[optPBE-vdW] MnAl (Pm-3m), -0.8% biaxial strain in the (110) plane (remark: doubtful): elastic strain energy = 1.340 meV/atom
[DFT-r2SCAN] Cu2SrO2 (I4_1/amd), +1.5% (001) biaxial strain: a-axis length = 5.538 Å, unit-cell edge length c = 9.744 Å, mass per unit volume = 5.483 g cm⁻³, mean nearest-neighbor separation = 1.960 Å, minimum first-shell coordination distance d_min of Cu = 1.839 Å, maximum first-shell bond length around copper = 1.839 Å; vs measured: unstrained Cu2SrO2 (I41/amd): a = 5.48 Å (single crystal, X-ray diffraction), density 5.51 g/cm³ (single crystal, direct density measurement)
[PET-MAD-S 1.6 (machine-learned potential)] AgCaScF6 (P3) (remark: without LO-TO splitting): maximum zone-center phonon frequency (no LO-TO splitting) = 437 1/cm
[DFT-r2SCAN] metallic silver (Ag), +1% strain applied along the [110] axis: electron-phonon resistivity at 300 K = 1.8 μΩ-cm; vs measured: unstrained Ag (Fm-3m): resistivity 1.6 μΩ cm (300 K)
[CAM-B3LYP+SOC] In2S3 (C2/m), +3% biaxial strain in the (001) plane, other dimensions held: theoretical bandgap energy = 4.36 eV; vs measured: unstrained In2S3 (β, I41/amd): band gap 2.0 eV
[MACE-MPA-0 (machine-learned potential)] Ga2Al3CoSc3 (P-62m): lowest zone-center optical phonon frequency (negative if imaginary) = 131.0 1/cm
[r²SCAN+D3(BJ)-ATM] Mg4Rb2KCsP4 (I4mm): cell volume per atom = 26.5 Å3/atom
[DFT (LDA)] tellurium disulfide (TeS2) (P-3m1), -1.5% (0001) biaxial strain: theoretical minimum direct energy gap = 0.441 eV
[DD-PBE0] IrSF (P3m1), at a pressure of 2 GPa: theoretical bandgap energy = 2.04 eV
[MS2] Sc2SiGe (Amm2), +1.12% [010]/[001] shear strain: average DOS within approximately ±0.2 eV of the Fermi level = 0.476 states/eV per atom, mean Fermi speed = 4.717 10⁵ m/s
[PET-OMAD-S (machine-learned potential)] HgCu2Br2ClI (P1): compression modulus = 19 GPa
[DFT-r2SCAN] Zr2HfGeO8 (Cmm2): mass per unit volume = 6.548 g cm⁻³, mean nearest-neighbor separation = 1.985 Å, a-axis length = 6.700 Å, length of lattice vector b = 6.716 Å, unit-cell edge length c = 6.330 Å, ⟨d⟩ from the Zr site to its 6 NNs = 2.101 Å
[DFT-PBEsol] SnAg2MgSe4 (I-42m): E_f = -0.44 eV atom⁻¹
[DFT-PBEsol] Ga4Pb3CdO10 (P1): Debye temperature from elastic wave velocities = 263.9 K
[DFT (LDA)] Ir3YB2 (P6/mmm) (remark: doubtful: it includes the strain energy of another functional's geometry): E_f = -0.73 eV atom⁻¹
[DFT-PBEsol] Bi4Pb2CdBe (I-4): E_f = 0.25 eV atom⁻¹